rev-vdW-DF2 predicts that the reaction Ru(cymene)(chd)* + O* → Ru(cyclo[C(CH(CH2)(CH3))CHCHC(CH3)CHCH])(chd)* + OH* on Ru(10-15) (chd: 1,3-cyclohexadiene, cymene: p-cymene) (remark: this method puts whole depositions too far uphill) has a surface reaction energy ΔE, each adsorbate in its own cell of 0.47 eV.

HSE06 on r²SCAN geometries predicts that an O atom (of a hydroxyl; neighbours Zn at 1.99 Å (which has 4 O), Ga at 2.05 Å (5 O), In at 2.24 Å (4 O); H at 0.977 Å; 0.98 Å from the defect) at interstitial H (charge -1; as a hydroxyl; nearest metals Ga at 2.3 Å, In at 2.4 Å, In at 2.4 Å, Zn at 2.5 Å and Ga at 2.5 Å) in a-In–Ga–Zn–O with cation ratio In:Ga:Zn = 2:2:1 (remark: such values missed their lab check; a learned potential made the glass; it may ionize in a larger cell; metals trap two of the electrons, and in HSE06 such forms are almost never as stable as charge +1) has a ¹⁷O C_Q of -5.38 MHz and a quadrupolar asymmetry parameter η_Q of 0.72.

r²SCAN+rVV10 gives methanesulfonic acid adsorbed on amorphous Si3N4 with 4.3 NH2 and 4.3 NH per nm² (1.16 nm² cell) (remark: one patch of a glass that a learned potential made; the slab has a lower form) a Δμ per cell on adsorption (positive for positive end outward) of -0.83 e Å, a ΔZPE for adsorption of 0.00 eV and an entropy change on adsorption (harmonic approximation, 250 °C, 1 bar) of -179 J/(mol K).

CCSD(T)//ωB97X-D3(BJ) gives the gas-phase oxidative addition IrCp + SiH2Cl2 → Ir(SiH2Cl)CpCl (remark: the same calculation in ωB97M-V missed its lab check on transition metals' reaction enthalpies; strong spin-orbit coupling is left out) a reaction enthalpy ΔH_r (298 K) of -329.8 kJ/mol.

r²SCAN on r²SCAN+rVV10 geometries predicts that a surface O atom (bonded to 2 Hf, and to C of the adsorbate; level with the adsorbate-free surface's top heavy atom) beside intact adsorbed hexafluoroacetylacetone (enol) on clean monoclinic HfO2(-111) surface (coverage 0.76 × 10¹⁴ cm⁻²) (remark: at best metastable, as a reacted form is lower) has a ground-state QTAIM charge of O of -1.26 e and a final-state partial charge on O from Bader analysis, including the charge of the core hole of -0.74 e.

LAK + Boltzmann transport with a constant mean free path predicts that HfCo3B2 [P6/mmm] (r2SCAN lattice parameters and atomic positions) (remark: the same calculation in r2SCAN missed its lab check; the lattice has imaginary phonons at 295 K in one or more functionals; so anisotropic that a polycrystal's value can lie far from the mean) has an apparent charge-carrier density from the modulus of the mean Hall constant at 295 K of 5.87 ×10²² cm⁻³ and a Hall-effect mobility at 295 K per nm of carrier mean free path of 0.891 cm²/Vs.

ωB97M(2)//PBE0-D3(BJ) predicts that the gas-phase reaction CH3N(CH3)CHO → HN(CH3)2 + CO (remark: the same calculation in ωB97M-V missed its lab check on main-group barriers) has an activation enthalpy at 298 K (one step) of 336.8 kJ/mol.

ωB97M-V/SMD//B3LYP-D4 predicts that the aqueous cleavage of the Si-O bond of Si(OH)3-OB(OH)3⁻ (a cluster model of borosilicate glass) by OH⁻ (3 further explicit waters, etchant at 1 mol/L, associative path) (remark: this method missed its lab check; continuum solvation is poor at so high a charge) has an electronic energy of the reactant complex relative to the isolated reactants of -75.4 kJ/mol, an electronic energy change from the separated reactants to the first transition state (forming the Si-O bond) of -28.5 kJ/mol, an adduct-intermediate electronic energy measured from the reactants at infinite separation of -51.1 kJ/mol, a ΔE(TS2, Si–O cleavage + H transfer) vs. separated reactants of -22.4 kJ/mol and a relative electronic energy of the product complex (separated reactants set to zero) of -76.9 kJ/mol.

hybrid DFT (HSE06) predicts that tetragonal (P42/nmc) HfO2 with Be on 6.25% of the cation sites and compensating vacancies on 3.12% of the O sites (stress-free, one quasi-random Hf30Be2O62 cell) (remark: not checked against measurements; the tetragonal cell is distorted, and is tetragonal only on average) has a min(a_pc, b_pc, c_pc) of 5.069 Å, an intermediate edge length of the pseudocubic cell of 5.070 Å and a max(a_pc, b_pc, c_pc) of 5.155 Å.

harmonic transition-state theory on RPBE//rev-vdW-DF2 gives CH2CCHC* + O* -> CHCCHC* + OH* on Rh (111) a log10 of the forward rate constant in site⁻¹ s⁻¹ at 200 °C and unit coverages of -2.1, a log10 of the forward rate constant in site⁻¹ s⁻¹ at 300 °C and unit coverages of 0.6, a log10 of the forward rate constant in site⁻¹ s⁻¹ at 400 °C and unit coverages of 2.5 and a log10 of the reverse rate coefficient in s⁻¹ per surface site at 300 °C, for unit coverages of the reacting species of 3.3.

r²SCAN+rVV10 with HSE06 band edges gives Cl_As in In3AlAs4 [P-43m] (atomically ordered alloy, growth limit most favourable to defect formation, chlorine and arsenic chemical potentials of -2.31 and -0.72 eV, respectively, measured from the elements) (remark: not checked against measurements) an E_form at the VBM (q = +2) of 0.15 eV, an E_form at the VBM (q = 0) of 1.87 eV, an E_form at the VBM (q = -1) of 3.62 eV and a ΔH_f (E_F = E_VBM + E_g/2) of 1.19 eV.

ωB97M-V/SMD//B3LYP-D4 with 12 explicit outer waters plus a DLPNO-CCSD(T) correction found without them predicts that the half-reaction [AuCl2(H2O)2]⁺(aq) + 2 e⁻ → [AuCl2]⁻(aq) + 2 H2O (remark: the method's mean absolute error on like measurements is 0.09 V) has a standard reduction potential E° versus the standard hydrogen electrode of 1.35 V.

HSE06 on r²SCAN+rVV10 geometries predicts that Sn-doped rutile TiO2 (1 Sn replacing Ti in 8 formula units) ((110) film coherently strained to IrO2, space group P1) (remark: not checked against measurements) has a theoretical E_g of 3.66 eV.

DFT (r2SCAN) gives Ru interstitial in a-La2O3 (charge state 0, averaged over the lowest-energy site in each cell) (remark: this method missed its lab check; a learned potential made the glass) a nearest-neighbor distance of Ru of 2.01 Å.

r²SCAN+rVV10 gives the etch step (*Ge)2(*GeH)GeH + H2O(g) → (*Ge)2GeH(OH) + *GeH2 (H2O breaking the Ge-Ge dimer bond) on Ge(100)-(2×1), with one H on each dimer atom (1.28 nm² cell) (remark: so low a frequency is only rough) a lower bound on the magnitude of the TS imaginary frequency of 162 cm^-1.

ωB97M-V//ωB97X-D3(BJ) predicts that the gas-phase dissociative electron attachment e⁻ + ZnEt(iPr) → Zn(iPr) + C2H5⁻ (remark: not checked against measurements) has a minimum energy thermochemically required for the reaction at 0 K of 2.98 eV.